{"formula": "C3H4N8O4", "sg": "P-1", "xc": "HSE06", "theoretical band gap [eV]": 4.29}
{"formula": "ThCuIn", "sg": "F-43m", "xc": "HSE06", "theoretical band gap [eV]": 0.00}
{"formula": "C10H8F6N8O", "sg": "Cc", "xc": "HSE06", "theoretical band gap [eV]": 4.05}
{"formula": "Ir2Zn2B", "sg": "Cmcm", "xc": "r2SCAN", "theoretical band gap [eV]": 0.00}
{"formula": "KNiInF6", "sg": "P-31c", "xc": "HSE06", "theoretical band gap [eV]": 5.69}
{"formula": "CaAgRhF6", "sg": "P4_2nm", "xc": "r2SCAN", "theoretical band gap [eV]": 2.16}
{"formula": "HgGa4P4Se", "sg": "R3m", "xc": "HSE06", "theoretical band gap [eV]": 1.64}
{"formula": "Cu2HgSnSeS3", "sg": "Cm", "xc": "HSE06", "theoretical band gap [eV]": 0.62}